Computed values

gas-phase dissociation Ru(acac)2(CO)⁻ → Ru(acac)(CO)⁻ + acac, acac: acetylacetonato
functional: ωB97M-V//ωB97X-D3(BJ)
remark: not checked against measurements; a ground state's spin is unsure
energy change on dissociation at 0 K: 3.66 eV

dissociative electron capture by gaseous TeO2Br to give TeOBr + O⁻
functional: ωB97M-V//ωB97X-D3(BJ)
remark: not checked against measurements
thermochemical threshold E_th(0 K): 0.81 eV

aqueous cleavage of the Si-O bond of SiF3-OPO(OH)2 (a cluster model of phosphosilicate glass) by water (helped by H3PO4), microsolvated by 3 extra waters, 1 mol/L etchant, associative route
functional: B3LYP-D4/C-PCM
remark: this method missed its lab check
free energy rise between the two structures that determine the ωB97M-V barrier (25 °C): 22.5 kJ mol⁻¹

gas-phase reaction B(tBu)3 → B(tBu)2 + tBu
functional: a collision-limit estimate on ωB97M(2)//PBE0-D3(BJ)
remark: not checked against measurements
maximum possible log10 k∞ at 200 °C, k∞ in s⁻¹: -13.0
maximum possible log10 k∞ at 300 °C, k∞ in s⁻¹: -6.9
maximum possible log10 k∞ at 400 °C, k∞ in s⁻¹: -2.6

elementary step Mo(NH)Cl3* → Mo(NH)Cl2* + Cl* on β-Mo2N(001) (Mo/N termination)
functional: rev-vdW-DF2
remark: the program warned about an electronic state
length of the breaking Mo-Cl bond in the transition state: 3.35 Å
magnitude of the imaginary frequency at the transition state in the rigid-slab approximation: 79 cm-1
net charge on the adsorbate at the saddle point (Bader partitioning): -1.40 e
ZPE correction to the forward barrier: -0.02 eV

bare Ru(0001), (benzene)(1,3-cyclohexadiene)ruthenium adsorbed on a full inhibitor layer of bis(dimethylamino)dimethylsilane (bound by SiMe2(NMe2)2 → SiC6H17N2* + ½ H2; 1.9 per nm²), 1.57 nm² cell, gas at 10 Pa
functional: transition-state theory on optB88-vdW//r2SCAN+rVV10
remark: not checked against measurements; with estimated vibrations
base-10 logarithm of the equilibrium fractional coverage of the intact adsorbate at 250 °C, without reactions: -6.2

t-ZrO2 (P42/nmc), in-plane cell vectors of the polar phase's (011) plane scaled by -3% biaxial strain, own orientation of lowest energy
functional: r2SCAN+rVV10
remark: not checked against measurements
direction-averaged optical permittivity: 5.06

gaseous NiCl2(OMe2), name: dichloro(dimethyl ether)nickel
functional: B2GP-PLYP-D3(BJ)//ωB97X-D3(BJ)
remark: not checked against measurements
vertical EA: 2.38 eV
EA_ad (anion is a loosely bound fragment complex): 2.67 eV
vertical detachment energy (VDE) of the anion as a loosely bound fragment complex: 3.71 eV

wz-AlN with a cation-site In concentration of 8.33%, (0001) film biaxially strained by +2%, one Al44In4N48 SQS, P reversal in 48 f.u., lowest path found, path unconstrained
functional: DFT (LDA)
remark: not checked against measurements
energy barrier for polarization reversal: 86.2 meV per formula unit

β-Si3N4, P incorporated on the Si sublattice adjacent to P incorporated on the Si sublattice, charge -1, spin 1/2, about C1 symmetry, nucleus: Si with 4 N at 1.73 to 1.76 Å, 2.99 Å from the atom with the most spin
functional: DFT-HSE06
remark: this charge is never the stable one; the isotropic part lacks core polarization
isotropic ²⁹Si hyperfine parameter A_iso: -33.8 MHz
²⁹Si anisotropic hyperfine parameter b (with A∥ = a + 2b): -1.64 MHz

Y adatom on a free-standing 1H-MoS2 monolayer with a nearest-neighbour S divacancy in the top layer
functional: RPBE on r2SCAN+rVV10 geometries
remark: not checked against measurements; the top is a crossing of two electronic states
penetration barrier from above, relative to the landing site: 5.09 eV
energy barrier for penetration through the sheet from below, measured from the landing site: 3.43 eV

Ir in Fm-3m, Se substituting for Ir at the (111) coherent twin boundary
functional: DFT-r2SCAN
remark: this method missed its lab check; a lower structure may be missing
Δγ per 1% of sites (dilute random solution estimate): -13.4 mJ/m²

Zn-site Ge with added H close to the a-Al2O3/a-InGaZn4O7 interface, 2.3 Å into the a-InGaZn4O7 from interface 1
functional: DFT-HSE06
remark: one site in one model; its depth differs with its charge; not checked against measurements
H binding energy relative to interstitial H 6.9 Å into a-InGaZn4O7, positive if bound, E_F at the VBM of a-InGaZn4O7: -1.22 eV
binding energy versus interstitial H 6.9 Å into amorphous InGaZn4O7, positive if bound, E_F at the center of the a-InGaZn4O7 band gap: -1.22 eV

gas-phase dissociative electron attachment e⁻ + TiF3(NMe2) → TiF3⁻ + NMe2
functional: ωB97M-V//ωB97X-D3(BJ)
remark: not checked against measurements
thermochemical threshold E_th(0 K): 1.95 eV

gas-phase dissociation SiPhF3⁻ → SiPhF2⁻ + F
functional: ωB97M-V//ωB97X-D3(BJ)
remark: not checked against measurements; the ion is at best metastable; a dipole-bound anion wouldn't show in this basis
energy change on dissociation at 0 K: 4.99 eV

gas-phase reaction MoOCl4 + HOSiH2OSiH2OH → Mo(OSiH2OSiH2OH)(OH)Cl4, second reactant: a molecular model of a pair of neighbouring silanols; surface modeled: silica
functional: PW6B95-D3(BJ)//ωB97X-D3(BJ)
remark: not checked against measurements
Δ_rH(298 K): 6.2 kJ mol⁻¹

amorphous oxide with a metal composition of In:Ga:Zn = 5:1:3, O atom (bonded to 4 In; to 3 In without the defect; 3.14 Å from the defect) at interstitial H (charge -1; as H on metal; nearest metals In at 1.9 Å, In at 2.1 Å, Ga at 2.2 Å, Zn at 3.0 Å and Zn at 3.1 Å)
functional: DFT-r2SCAN
remark: not checked against measurements; a learned potential made the glass; usually not the lowest form at this charge; without the cell's charged background, about 0.2 eV higher per unit of positive charge; with the core hole its sign may differ
initial-state O 1s binding energy relative to the average for oxygen in the defect-free film: 0.10 eV
initial-state O 1s core-level shift (CLS) from the same atom's binding energy in the pristine structure: 0.10 eV

amorphous Ta2O5 with 4.7 OH per 100 Å² of surface, reaction [C6H6N]* + MoO2Cl2 → Cl* + [C6H6N]MoO2Cl at a full inhibitor layer of aniline (bound by aniline + OH* → C6H6N* + H2O; 3.9 per nm²), less one molecule per cell,, 1.27 nm² supercell, gas pressure 10 Pa
functional: transition-state theory on r2SCAN+rVV10
remark: not checked against measurements; in the adsorbed product the ligand only bridges to the surface; one patch of a glass that a learned potential made; the slab has a lower form; with estimated vibrations
log10 of net reaction events per site per second at 250 °C, disregarding competing reactions: -1.4
log10 of net reaction events per site per second at 400 °C, disregarding competing reactions: -1.3
log10 of net reaction events per site per second at 550 °C, disregarding competing reactions: -1.3

bare Mo(110), O atom (bonded to C, and to Mo of the surface) of intact adsorbed tricarbonyl(2,3-dimethylbutadiene)ruthenium, coverage 0.89 per nm²
functional: r2SCAN ΔSCF on r2SCAN+rVV10 geometries
remark: its lab check passed, but had no case like this; at best metastable, as a reacted form is lower
O 1s binding energy (referenced to the Fermi level, calibrated to one measured line): 530.75 eV

unsupported 8-cation-layer HfO2 (-101) slab cleaved from the monoclinic P21/c phase, double-sided HF adsorption, 3 per side per 35 Å² cell
functional: r2SCAN+rVV10
remark: not checked against measurements
average bond length of surface OH bridging 3 metal atoms: 2.24 Å
⟨q_Bader⟩ of μ_3-OH at the surface: -0.66 e
⟨M–H2O⟩ bond length for surface H2O on 1 metal center: 2.22 Å
average net charge from Bader analysis of surface H2O coordinated to 1 metal center: 0.05 e

amorphous Ga2O3 with one O atom replaced by F, O site, pre-defect bonds to Ga of 1.86/1.89/1.96 Å, E_F = E_C, vs. ½F2 and ½O2
functional: HSE06 (relaxed in HSE06)
remark: a learned potential made the glass; not checked against measurements; one site in one model; includes a lasting rearrangement of the glass
E^f (q = -1): 0.50 eV

pristine rhodium (111) substrate, surface Rh atom (bonded to 9 Rh, and to 2 C of the adsorbate; 0.2 Å above the adsorbate-free surface's top heavy atom; one of 3 alike) beside intact adsorbed benzene, coverage 1.01 × 10¹⁴ cm⁻²
functional: r2SCAN+rVV10
min. Rh-Rh bond distance: 2.67 Å
longest Rh–Rh bond length: 2.79 Å
surface–adsorbate Rh–C bond length: 2.17 Å

wurtzite GaN with La on 8.33% of the cation sites, (0001) film at -3% biaxial strain, one quasi-random Ga44La4N48 cell, single domain
functional: r2SCAN+rVV10
remark: this method missed its lab check
piezoelectric charge constant d33,f of a clamped film, perpendicular to the film plane: 1.38 pm/V

polar orthorhombic (Pca21) Hf0.5Zr0.5O2 with La on 12.5% of the cation sites, Ce on 6.25% of the cation sites and compensating vacancies on 3.12% of the O sites, stress-free, one quasi-random Hf13Zr13La4Ce2O62 cell
functional: DFT (LDA)
remark: the polar phase is strongly distorted
mean static dielectric constant at fixed strain: 25.9
static relative permittivity ε_r along the long axis a at constant strain: 23.4
static relative permittivity ε_r along the b axis at constant strain: 26.4
clamped static relative permittivity along the polar axis c: 27.8

GaAs, P interstitial, net charge +1 per defect, number density 1 x 10^20/cm^3, scattering by free charge carriers excluded
functional: HSE06 (partly with r2SCAN force constants) + T-matrix and Boltzmann transport
remark: the same calculation in r2SCAN missed its lab check on dopants that give free carriers; the defect's scattering is probably a little low; from a small supercell, whose images affect the defect strongly
κ_L (300 K, boundary MFP 20 nm): 5.19 W/(m K)
κ_L (300 K, boundary MFP 100 nm): 8.98 W/(m K)
κ_L (300 K, boundary MFP 1000 nm): 12.9 W/(m K)

bare amorphous InGaZnO4, C atom (in C2H5; bonded to 2 H and C, and to Ga of the surface) of reacted GaEt3 (split into C4H10Ga (on O) and C2H5 (on Ga)), coverage 0.86 per nm²
functional: r2SCAN ΔSCF on r2SCAN+rVV10 geometries
remark: not checked against measurements; one small patch, and a learned potential made the glass; other products may be lower
core-level C 1s binding-energy shift (relative to C bonded to 2 H, C and Ga in gaseous GaEt3): -0.06 eV
initial-state part of the C 1s shift (relative to C bonded to 2 H, C and Ga in gaseous GaEt3): 1.21 eV
final-state (screening) part of the C 1s shift (relative to C bonded to 2 H, C and Ga in gaseous GaEt3): -1.27 eV

MgO in Fm-3m, Co on Mg's site
functional: r2SCAN with HSE06 band edges
remark: this method missed its lab check on levels
ZPL energy for hole capture by the -1 charge state: 4.84 eV
Franck-Condon shift d_FC for capture of a hole by a center of charge -1: 1.14 eV
average phonon energy for hole capture in charge state -1: 75 meV
lower bound on the electron–phonon coupling strength (Huang–Rhys S) for hole capture at defect charge -1: 15.2
classical hole capture barrier from the configuration coordinate diagram (initial charge -1): 2.99 eV
spectral width of the emission at room temperature (h⁺ capture, initial q = -1): 0.73 eV

(10-10)-oriented 180° domain wall in GaP with the wurtzite structure, IDB* (zigzag) inversion domain wall, biaxial strain +3% normal to the polar axis
functional: HSE06 on r2SCAN+rVV10 geometries
remark: not checked against measurements; small changes of the gap are unreliable
computed energy gap (of a single domain, on the supercell's k-mesh): 1.55 eV
computed energy gap (with the walls, on the supercell's k-mesh): 1.50 eV
valence-band edge shift with respect to the single domain: 0.05 eV
CBM shift with respect to the single domain: 0.00 eV

Si(100)-(2×1):H,OH with one of each on every dimer and all OH along the same edge of the row, Cl atom (in Cl3Hf; bonded to Hf; one of 3 alike) of the adsorbed product of the step O-H* + HfCl4 → O-HfCl3* + HCl, coverage 0.85 × 10¹⁴ cm⁻²
functional: PBEsol ΔSCF on r2SCAN+rVV10 geometries
remark: not checked against measurements; the product may have lower forms
Cl 2p3/2 BE shift (reference: Cl attached to Hf in HfCl4 vapor): -2.54 eV

surface-fluorinated α-Al2O3(0001), 15.3 F nm⁻², reaction Al* + 3 F* + 3 Zn(C2H5)2(g) → Al vacancy + Al(C2H5)3(g) + 3 ZnF(C2H5)(g) at a top Al atom (originally bonded to 3 O and 3 F), surface unit cell of 1.37 nm²
functional: ωB97M-V//r2SCAN+rVV10
remark: r2SCAN+rVV10 missed its lab check on which materials etch
energy of the overall reaction per atom removed: 6.96 eV

aqueous cleavage of the Ge-Si bond of GeH2-Si on an edge of a ten-atom cage cut from silicon and capped with H, as on a (100) face, with Si elsewhere (a cluster model of SiGe) by HF, 3 extra explicit H2O, [etchant] = 1 M, direct route, no adduct
functional: LC-ωPBE-D3(BJ)/SMD//B3LYP-D4
remark: this method missed its lab check; the change with temperature is unreliable; ωB97M-V's barriers for Ge and SiGe are far above those from measured etch rates
log10 of the pseudo-first-order Eyring rate constant per bond in s⁻¹ at 80 °C and 1 mol/L etchant: -16.0

bare W(110), reaction thiophene → C4H4S* (with its ring open), 1.13 nm² cell, gas at 10 Pa
functional: transition-state theory on optB88-vdW//r2SCAN+rVV10
remark: r2SCAN+rVV10 missed its lab check on sticking probabilities; the saddle may be that of another motion
log10 of net reaction events per site per second at 150 °C, disregarding competing reactions: 4.4
log10 of net reaction events per site per second at 250 °C, disregarding competing reactions: 4.4
log10 of net reaction events per site per second at 350 °C, disregarding competing reactions: 4.4
log10 of net reaction events per site per second at 450 °C, disregarding competing reactions: 4.3